- Zr4Cd2O [C2/m]: r²SCAN density 7.40 g/cm³, energy above competing phases 53 meV/atom, cohesive energy 4.84 eV/atom, states at Fermi level 0.78 per eV per atom
- μ-Mo6Co7: r²SCAN density 9.84 g/cm³, energy above competing phases 83 meV/atom, cohesive energy 5.06 eV/atom, states at Fermi level 0.86 per eV per atom
- LaGeSbO6 [#149]: r²SCAN+rVV10 density 6.02 g/cm³, energy above competing phases -32 meV/atom, cohesive energy 5.55 eV/atom
- K2AgNbS4 [Fddd]: r²SCAN density 3.02 g/cm³, energy above competing phases -2 meV/atom, cohesive energy 4.02 eV/atom
- Na3AgS2 [Ibam]: r²SCAN density 2.89 g/cm³, energy above competing phases -6 meV/atom, cohesive energy 3.03 eV/atom
- NiCO3 [R-3c]: r²SCAN density 4.42 g/cm³, energy above competing phases -123 meV/atom, cohesive energy 5.57 eV/atom; vs experiment: density = 4.39 g/cm³ (calcite type)
- Pr2Pt3 [#64]: r²SCAN density 12.93 g/cm³, energy above competing phases 32 meV/atom, states at Fermi level 0.46 per eV per atom
- Li2Ni3Sb2 [#160]: r²SCAN density 7.06 g/cm³, energy above competing phases 22 meV/atom, cohesive energy 3.51 eV/atom, states at Fermi level 0.53 per eV per atom
- Mg2CdSe3 [#12]: r²SCAN+rVV10 density 5.21 g/cm³, energy above competing phases 35 meV/atom, cohesive energy 3.37 eV/atom
- In2GaAs3 [#119]: r²SCAN+rVV10 density 5.54 g/cm³, energy above competing phases 21 meV/atom, cohesive energy 3.28 eV/atom
- ZrIrSi [#62]: r²SCAN density 10.75 g/cm³, energy above competing phases -117 meV/atom, cohesive energy 7.02 eV/atom, states at Fermi level 0.57 per eV per atom
- Nb3C2 [#166]: r²SCAN density 7.75 g/cm³, cohesive energy 7.54 eV/atom, states at Fermi level 0.338 per eV per atom
- CdGeSbP [#9]: r²SCAN+rVV10 density 5.34 g/cm³, energy above competing phases 52 meV/atom, cohesive energy 2.98 eV/atom
- Hf15ZrC8N8 [#1]: r²SCAN density 12.78 g/cm³, energy above competing phases 9 meV/atom, cohesive energy 7.82 eV/atom, states at Fermi level 0.20 per eV per atom
- Hf3Co [Cmcm]: r²SCAN density 12.87 g/cm³, energy above competing phases 49 meV/atom, cohesive energy 6.11 eV/atom, states at Fermi level 0.97 per eV per atom
- LaSiTe3 [#14]: r²SCAN+rVV10 density 5.67 g/cm³, energy above competing phases 1 meV/atom, cohesive energy 4.31 eV/atom
- Sc3InO6 [#206]: r²SCAN density 4.70 g/cm³, cohesive energy 6.49 eV/atom
- GaAlBi2 [#122]: r²SCAN+rVV10 density 6.73 g/cm³, cohesive energy 2.95 eV/atom, states at Fermi level 0.00 per eV per atom
- Ti3CBi [#63]: r²SCAN density 7.49 g/cm³, energy above competing phases -9 meV/atom, cohesive energy 5.38 eV/atom, states at Fermi level 0.57 per eV per atom
- Mg56GeSi7N48 [#22]: r²SCAN density 3.00 g/cm³, energy above competing phases 86 meV/atom, cohesive energy 4.17 eV/atom
- In2GaP3 [I-4m2]: r²SCAN+rVV10 density 4.60 g/cm³, energy above competing phases 25 meV/atom, cohesive energy 3.54 eV/atom
- nickel metasilicate [#15]: r²SCAN density 4.20 g/cm³, energy above competing phases 31 meV/atom, cohesive energy 5.82 eV/atom
- HfTi4N [#15]: r²SCAN density 6.72 g/cm³, energy above competing phases 50 meV/atom, cohesive energy 5.68 eV/atom, states at Fermi level 0.60 per eV per atom
- VMo4Ge3 [#140]: r²SCAN density 9.22 g/cm³, energy above competing phases 30 meV/atom, cohesive energy 5.05 eV/atom, states at Fermi level 0.51 per eV per atom
- Ba4Bi3MgO12 [Im-3m]: HSE06 density 7.59 g/cm³, energy above competing phases 22 meV/atom
- cubic yttrium oxide: r²SCAN+rVV10 density 5.06 g/cm³, cohesive energy 7.37 eV/atom; vs experiment: density = 5.03 g/cm³ (bcc), cohesive energy = 7.257 eV per atom (heats of formation)
- Ti4CrC5 [#166]: revTPSS density 5.19 g/cm³, states at Fermi level 0.19 per eV per atom
- CaMgGeO4 olivine: r²SCAN density 3.73 g/cm³, energy above competing phases 0 meV/atom, cohesive energy 5.40 eV/atom
- YMoN2 [#62]: r²SCAN density 7.36 g/cm³, energy above competing phases -57 meV/atom, cohesive energy 6.14 eV/atom, states at Fermi level 0.08 per eV per atom
- SrAl2Se4 [Cccm]: r²SCAN density 4.00 g/cm³, energy above competing phases -80 meV/atom, cohesive energy 4.20 eV/atom
- Cu2InO4 [#12]: r²SCAN density 6.30 g/cm³, energy above competing phases 216 meV/atom, cohesive energy 3.97 eV/atom, states at Fermi level 0.28 per eV per atom
- chalcopyrite-type LiPN2: r²SCAN density 2.95 g/cm³, energy above competing phases -212 meV/atom, cohesive energy 4.60 eV/atom